AlCdCe3S7 in P63, hexagonal was studied in r2SCAN, where its volume per atom equals 23 Å³/atom.
Within r2SCAN, Ti4Ge2N3 in R-3m is found to have an E_f of -1.4 eV/atom.
W9PoO30 in P-1 was studied in r2SCAN+U, where its net magnetic moment μ equals 0.0 μB per atom.
Within TASK, LaMgO6SrTa in Pc, monoclinic is found to have a TASK-calculated energy separation between the lowest direct gap and the fundamental gap of 0.00 eV.
The H interstitial in In7Pd3 in Im-3m, cubic was studied in r2SCAN, where its binding energy of a single interstitial H atom equals -0.64 eV, its relaxation volume of one H interstitial equals 4.8 Å^3 and its change in total cell magnetisation on addition of one hydrogen atom equals 0.00 μB.
Within a hydrogen-like model (on r2SCAN's band mass), interstitial Li in LiNbO3-type ZnGeO3 in R3c (remark: a hydrogen-like estimate) is found to have an EC − ED of 0.01 eV and an energy separation between the deepest defect level and the nearest band edge of 0.01 eV.
Al2C3Cd4Nb4Ti2 in P-3m1, trigonal was studied in r2SCAN+rVV10, where its B0 equals 133 GPa.
Cs3VO3(O2) in P212121 was studied in the study of doping limits (r2SCAN, against HSE06's band edges), where its E_CBM − E_pin for n-type doping equals 3.03 eV.
CaO8P2Zr in Pnma, orthorhombic was studied in r2SCAN, where its volume per atom equals 13 Å³/atom.
Within r2SCAN, the (2-1-12) surface of Hf10Ge7 in P-31m is found to have a WF of 4.0 eV.
CaMg7Ni2O10 in C2/m, monoclinic was studied in r2SCAN, where its net magnetic moment μ equals 0.0 μB per atom.
Ge17Se2 in R-3m was studied in r2SCAN+rVV10, where its mass density equals 5.28 g/cm3, its decomposition energy (negative if stable) equals 31 meV atom⁻¹ and its cohesive energy (E_coh) equals 3.94 eV/atom.
Within r2SCAN, AlLiSb2Se2Sr3 in P2/m, monoclinic is found to have a r2SCAN high-frequency relative permittivity of 6.87.
Within r2SCAN, the (01-1) surface of Cd31Be7Ga2S40 in P1 is found to have a specific surface energy of 0.6 J m-2.
Within HSEsol, KTeOF3 in Pm is found to have a net magnetic moment μ of 0.0 μB per atom.
Within r2SCAN+rVV10, C3Mg2Th2 in I213, cubic is found to have a volume per atom of 18 Å³/atom.
Ti2CH in R-3m, rhombohedral was studied in r2SCAN, where its E_f equals -0.8 eV/atom.
monoclinic lanthanum niobate was studied in r2SCAN+rVV10, where its B0 equals 123 GPa. In experiments on LaNbO4 (C2/c), the bulk modulus is 111 GPa.
A (0001)-oriented surface of hcp silver was studied in r2SCAN, where its WF equals 4.4 eV. In experiments on Ag (Fm-3m), the work function is 4.7 eV (mean of literature values).
CaO8Pa2Th in P4/mmm, tetragonal was studied in r2SCAN, where its E_f equals -4.0 eV/atom.
CsNdTe2 in Fd-3m, cubic was studied in HSE06 (remark: 4f levels left out), where its theoretical direct band gap equals 1.66 eV and its bandgap calculated with spin–orbit coupling (SOC) equals 1.41 eV.
Within r2SCAN+rVV10, the (10-1) surface of Ag2CdSiO4 in Pc (remark: may be polar) is found to have a specific surface energy of 1.0 J m-2.
Within PBEsol, B4Hf3Sn2 in P-6m2, hexagonal is found to have a volume per atom of 14 Å³/atom.
AlBiO6Sr2 in R-3, rhombohedral was studied in r2SCAN (remark: no self-trapped carrier was found), where its EST (electron) equals 0.00 eV.